DFT results

Task: estimate the r²SCAN result for substitutional titanium on the scandium site in Sc$_2$IrCo (#123) (1 out of 16) (remark: doubtful).
Answer: density of states within about 0.4 eV of the Fermi level 0.351 states/eV per atom, spin polarisation near the Fermi level 16.53 %, net spin moment of the cell 3.219 μB and largest spin moment on one atom 1.289 μB

Task: estimate the r2SCAN+SOC result for a neutral missing hafnium atom (site 2 of 3) in Hf$_5$In$_3$ (#65) (32 atoms per supercell).
Answer: density of states within about 0.4 eV of the Fermi level 0.809 states/eV per atom

Task: estimate the r²SCAN result for MnZnSnSe$_4$ (#74).
Answer: density of states within about 0.4 eV of the Fermi level 0.209 states/eV per atom, spin polarisation near the Fermi level 45.36 % and largest spin moment on one atom 4.418 μB

Task: estimate the LDA result for MnAl$_5$ (#11).
Answer: density of states within about 0.4 eV of the Fermi level 0.576 states/eV per atom

Q: What does MGGAC give for CrRh$_2$Sn (#123)?
A: The density of states within about 0.4 eV of the Fermi level is 0.542 states/eV per atom, the spin polarisation near the Fermi level is 57.38 % and the largest spin moment on one atom is 3.568 μB.

Task: estimate the LDA result for a neutral missing sulfur atom (next to 2 Ti and 1 V) in V$_2$TiMoS$_8$ (#25) (24 atoms per supercell).
Answer: density of states within about 0.4 eV of the Fermi level 0.530 states/eV per atom, spin polarisation near the Fermi level 0.00 %, net spin moment of the cell 0.106 μB and largest spin moment on one atom 0.041 μB

Q: What does PBEsol give for AgAl$_5$ (#156)?
A: The density of states within about 0.4 eV of the Fermi level is 0.374 states/eV per atom.

Q: What does HSEsol give for a neutral missing barium atom (8-fold site) in ordered Ba$_{1.5}$Ca$_{0.5}$Mg (#123) (24 atoms per supercell)?
A: The density of states within about 0.4 eV of the Fermi level is 1.023 states/eV per atom.

Q: What does HSE12 give for substitutional lutetium on the lanthanum site (6-fold site) in La$_3$Pt$_9$AlB$_2$ (#164) (1 out of 6)?
A: The density of states within about 0.4 eV of the Fermi level is 0.198 states/eV per atom.

Q: What does HISS give for a neutral O interstitial in Sc3SiC (Pm-3m) (40-atom cell) (remark: doubtful: the cells may differ in a second way, such as a distortion that only some of them made, so their differences needn't come from the stated change)?
A: The density of states within about 0.4 eV of the Fermi level is 0.391 states/eV per atom.

Task: estimate the MS-PBEl result for a neutral In vacancy in AgIn2 (Fm-3m) (24-atom cell).
Answer: density of states within about 0.4 eV of the Fermi level 0.362 states/eV per atom

Task: estimate the PBEsol result for substitutional gold on the gallium site (5-fold site) in La$_2$Cu$_4$Ga$_3$Sn (#21) (1 out of 9).
Answer: density of states within about 0.4 eV of the Fermi level 0.528 states/eV per atom

Task: estimate the PBEsol result for Se substituting for B in Pt2B (P63/mmc) (1 in 8).
Answer: density of states within about 0.4 eV of the Fermi level 0.466 states/eV per atom

Task: estimate the HSE06 result for neutral interstitial gallium in ordered BaIn$_{2.5}$Ga$_{1.5}$ (#115) (30 atoms per supercell).
Answer: density of states within about 0.4 eV of the Fermi level 0.258 states/eV per atom

Q: What does PBEsol give for a neutral P interstitial in SrPd3P (C2/m) (30-atom cell)?
A: The density of states within about 0.4 eV of the Fermi level is 0.354 states/eV per atom.

Q: What does r²SCAN give for Nb substituting for Ti in Ti2WAl (Fm-3m) (1 in 16)?
A: The density of states within about 0.4 eV of the Fermi level is 0.605 states/eV per atom.

Q: What does WC give for AuSn4Sb (C2/c)?
A: The density of states within about 0.4 eV of the Fermi level is 0.485 states/eV per atom.

Q: What does r2SCAN+rVV10 give for a neutral aluminum-on-tantalum antisite defect (next to 3 Al, 3 Fe, 9 Mn and 1 Ta) in Ta$_3$Mn$_7$FeAl (#156) (36 atoms per supercell)?
A: The density of states within about 0.4 eV of the Fermi level is 0.897 states/eV per atom, the spin polarisation near the Fermi level is 20.21 %, the net spin moment of the cell is 34.28 μB and the largest spin moment on one atom is 2.306 μB.

Q: What does N12 give for LuY$_2$Fe$_3$Co$_6$ (#166)?
A: The density of states within about 0.4 eV of the Fermi level is 1.079 states/eV per atom, the spin polarisation near the Fermi level is -42.13 % and the largest spin moment on one atom is 2.386 μB.

Q: What does HSE06 give for WAl$_5$ (#182)?
A: The density of states within about 0.4 eV of the Fermi level is 0.146 states/eV per atom.

Task: estimate the r2SCAN+rVV10 result for ordered Ta$_{0.75}$Nb$_{0.25}$Ru (#123).
Answer: density of states within about 0.4 eV of the Fermi level 0.768 states/eV per atom

Task: estimate the TM result for substitutional phosphorus on the silicon site (site 1 of 8) in GeSi$_8$C (#160) (1 out of 32).
Answer: density of states within about 0.4 eV of the Fermi level 0.085 states/eV per atom

Task: estimate the HSE06 result for SrMgRh$_4$ (#216) (remark: doubtful: the average over energy may be far from the value at the Fermi level itself, and can even change the other way).
Answer: density of states within about 0.4 eV of the Fermi level 0.626 states/eV per atom

Q: What does N12 give for a neutral C vacancy (site 5 of 7) in Hf3TaNb3C7 (Cm) (42-atom cell)?
A: The density of states within about 0.4 eV of the Fermi level is 0.279 states/eV per atom.